First-principles data

crystal & system & functional & remark & binding energy (positive if bound) relative to interstitial F 8.6 Å into the Si0.25Ge0.75 (Fermi level at the VBM of Si0.25Ge0.75) [eV] & binding energy (positive if bound) relative to interstitial F 8.6 Å into the Si0.25Ge0.75 (Fermi level at mid-gap of Si0.25Ge0.75) [eV] & binding energy (positive if bound) relative to interstitial F 8.6 Å into the Si0.25Ge0.75 (Fermi level at the CBM of Si0.25Ge0.75) [eV] \\
\hline
Ge dangling bond (backed by two Si and one Ge) with added F near the interface of SiO2 on relaxed Si0.25Ge0.75(001) & 0.9 Å into the Si0.25Ge0.75 from interface 1 & r2SCAN meta-GGA & one site in one model; the site was built around H, so may be tight; a lower structure may be missing; not checked against measurements & 2.28 & 1.82 & 1.35 \\